Calculated properties

According to PBEsol, neutral Ir on the Ga site in GaIrZr<sub>4</sub> (space group P4/mcc) (pure-element reservoirs, 24-atom supercell) has a formation energy of -0.4 eV.
According to r2SCAN+rVV10+SOC, a neutral W vacancy defect (site 1 of 3) in S<sub>9</sub>SeTa<sub>2</sub>W<sub>3</sub> (space group R3m) (pure-element reservoirs, 45-atom supercell) (remark: doubtful: it includes the strain energy of another functional's geometry) has a formation energy of 5.3 eV.